DFT results

orthorhombic BaMo2F8 (Immm) / r2SCAN+D3(BJ) (remark: not the ground state) / formation energy: -2.99 eV per atom
orthorhombic Rh2Sn (Pnma) / HSE06 / formation energy: -0.55 eV per atom
cubic Fe2Al3Si (Fd-3m) / r2SCAN / formation energy: -0.26 eV per atom
monoclinic Al5PNAsSb2 (Cm) / r2SCAN+rVV10 (remark: doubtful: it includes the strain energy of another functional's geometry) / formation energy: -0.44 eV per atom
RuPSe (P21/c) / r2SCAN / formation energy: -0.54 eV per atom
Sr2Mg6Sn3 (P-62m) / r2SCAN+rVV10 (remark: doubtful: it includes the strain energy of another functional's geometry) / formation energy: -0.39 eV per atom
Ta4Rh5 (I4/mmm) / PET-OMat-S (machine-learned potential) / formation energy: -0.50 eV per atom
tetragonal CaNi4Si2 (I4/mcm) / PET-OMat-S (machine-learned potential) / formation energy: -0.52 eV per atom
tetragonal CaPt4Ge2 (P4_2/mnm) / r2SCAN+SOC (remark: doubtful: it includes the strain energy of another functional's geometry) / formation energy: -0.69 eV per atom
tetragonal CsRb2In9 (I-4m2) / HSE06 (remark: doubtful: it includes the strain energy of another functional's geometry) / formation energy: -0.18 eV per atom
orthorhombic BaLaSi2 (Cmcm) / r2SCAN / formation energy: -0.67 eV per atom
tetragonal YScRuAg (P4mm) / optB88-vdW (remark: doubtful: it includes the strain energy of another functional's geometry) / formation energy: -0.52 eV per atom